Calculations on the (101) surface of SrCo2As2 in I4/mmm (3.7 Å film) with r2SCAN meta-GGA (remark: doubtful: it includes the strain energy of another functional's geometry) yield a surface energy of 1.1 J m-2.

With r2SCAN+rVV10, we obtain for romarchite (stannous oxide) a mean density of states in a window of roughly ±0.2 eV centred on E_F of 0.037 states/eV per atom.

Calculations on In substituting for Pt in TaPtSe4 in P-3m1 (1 in 4) with rev-vdW-DF2 yield a lattice parameter a of 3.624 Å, a unit-cell parameter c of 11.89 Å, an average nearest-neighbor distance at the 6-coordinate dopant site of 2.677 Å and a relative change in volume per atom of 1.599 %.

Calculations on substitutional Mg on the Li site (site 1 of 2) in Li₂NbO₆Ta in R3, no. 146 (sublattice concentration 1/8) with DFT (PBE) yield a ΔE_sub of 0.2 eV.

With DFT (PBEsol), we obtain for the (11-20) surface of AgHf2N3 in R-3m (6.5 Å film) an average distance from each atom to its closest neighbor of 2.023 Å, an extent of the slab's atomic coordinates along the surface normal of 5.082 Å and a shortest interatomic distance of 1.979 Å.

With r2SCAN+SOC, we obtain for substitutional Ge on the As site in CuPt-ordered AsGa₂Sb in R3m, no. 160 (sublattice concentration 1/7) a mean density of states in a window of roughly ±0.4 eV centred on E_F of 0.120 states/eV per atom.

Calculations on α-MoB2 in P6/mmm with r2SCAN meta-GGA yield a mean density of states in a window of roughly ±0.4 eV centred on E_F of 0.482 states/eV per atom.

With HSE06@PBE, we obtain for the (11-20) face of MgO₂Zn in R3m, no. 160 (9.7 Å thick film) an ionization potential (IP) of 7.0 eV.

Calculations on CN₂V₂Zr in P3m1, no. 156 with r2SCAN meta-GGA yield a formation enthalpy of -1.1 eV/atom.

Calculations on a neutral O vacancy defect (site 2 of 4) in GeO₈Si₃ in C2, no. 5 (24-atom simulation cell) with DFT (PBE) (remark: doubtful) yield a maximum atomic displacement in the host lattice of 0.900 Å.

Calculations on a neutral In vacancy defect (next to 4 As) in AlAsInSb in P3m1, no. 156 (36-atom simulation cell) with r2SCAN meta-GGA (remark: doubtful: the moment doesn't fit the electron count, so bands are partly filled on this k-mesh) yield a total spin moment per cell of 0.778 μ_B and a largest atomic spin magnetic moment of 0.317 μ_B.

Calculations on the (11-20) face of wurtzite indium(III) antimonide (6.9 Å thick film) with DFT (PBE) yield a surface energy of 0.3 J m-2.

With rev-vdW-DF2, we obtain for AsMo₂P₃Ta₂ in Cm, no. 8 a mean density of states in a window of roughly ±0.2 eV centred on E_F of 0.310 states/eV per atom.

With r2SCAN meta-GGA, we obtain for the (0001) face of Cu₂HfP₂ in P-3m1, no. 164 (6.1 Å thick film) (remark: doubtful: it includes the strain energy of another functional's geometry) a surface energy of 0.7 J m-2.

With DFT (PBE), we obtain for the (10-10) face of Co₂Pd in P6₃/mmc, no. 194 (7.2 Å thick film) an average distance from each atom to its closest neighbor of 2.415 Å, an extent of the slab's atomic coordinates along the surface normal of 6.244 Å and a shortest interatomic distance of 2.366 Å.

Calculations on the (110) face of calcium hexaboride in Pm-3m, no. 221 (5.8 Å thick film) with r2SCAN meta-GGA (remark: doubtful) yield a work function Φ of 5.1 eV. In experiments on CaB6 (Pm-3m), the work function is 2.86 eV (Richardson constant 2.6 A/cm2K2).

Calculations on the (11-20) face of Pb₂SSe in P3m1, no. 156 (10.1 Å thick film) with HSE06@PBE yield an electron affinity (EA) of 2.8 eV.

Calculations on beta-quartz silicon dioxide with r2SCAN meta-GGA yield a formation enthalpy of -3.0 eV/atom. In the lab, SiO2 (low quartz (α-quartz), P3121) shows a formation enthalpy of -910.9 kJ/mol (298 K).

Calculations on ZrTiO4 in P21/m with CHGNet 0.3.0 (machine-learned potential) yield an atomic volume of 19 Å³ per atom.

Calculations on a neutral Ni vacancy in L10 NiFe in P4/mmm (32-atom cell) with DFT (PBEsol) yield a mean outward NN displacement Δr around the defect of -0.022 Å and a maximum atomic displacement in the host lattice of 0.033 Å.

Calculations on a (001) slab of iron (approximately 7 Å thick, with Mn on the outermost Fe sites) with WC yield a mean density of states in a window of roughly ±0.2 eV centred on E_F of 1.014 states/eV per atom, a spin polarization near the Fermi level of 46.39 % and a largest atomic spin magnetic moment of 3.402 μ_B.

With DFT (PBEsol), we obtain for a neutral Ta vacancy defect in θ-tantalum mononitride in P-6m2, no. 187 (36-atom simulation cell) a mean density of states in a window of roughly ±0.4 eV centred on E_F of 0.195 states/eV per atom.

With DFT (PBEsol), we obtain for the (010) face of CdMgO₄Zn₂ in Amm2, no. 38 (7.9 Å thick film) (remark: doubtful: the gap is so narrow that the bands may be crossed or inverted) a theoretical direct gap E_g,dir of 0.048 eV.

With SevenNet-l3i5 (machine-learned potential), we obtain for AuInPd₃ in Cm, no. 8 an atomic volume of 17 Å³ per atom.

With DFT (PBE), we obtain for Cs2SrPbF6 in Fm-3m a polycrystalline shear wave velocity of 1.885 km/s and a θ_D from the mean sound velocity of 220.6 K.

With MACE-MPA-0 (machine-learned potential), we obtain for Cl₈Li₅MnNa in Immm, no. 71 a polycrystalline shear wave velocity of 2.727 km/s and a θ_D from the mean sound velocity of 334.3 K.

Calculations on substitutional Cd on the In site in Ga₃InSe₄ in P3m1, no. 156 (sublattice concentration 1/4) with HSE06+D3(BJ) (remark: doubtful) yield a total spin moment per cell of 0.500 μ_B and a largest atomic spin magnetic moment of 0.109 μ_B.

With r2SCAN meta-GGA, we obtain for an isolated sheet of Bi₂La₂O₂SSe₃ (remark: doubtful) an ionization potential (IP) of 5.3 eV.

Calculations on an isolated sheet of Mo₂S₃Se with WC yield an ionization potential (IP) of 5.7 eV.

With DFT (PBE), we obtain for C₃Hf₂N₃Zr₄ in C2/m, no. 12 an atomic volume of 12 Å³ per atom.

Calculations on an isolated sheet of Ga₆Se₅Te in Cm, no. 8 (thickness 1 layer) with r2SCAN+D3(BJ) yield a theoretical direct gap E_g,dir of 2.276 eV.

Calculations on HfO₃Zn in R3c, no. 161 with DFT (PBE) yield a bulk modulus K of 164 GPa.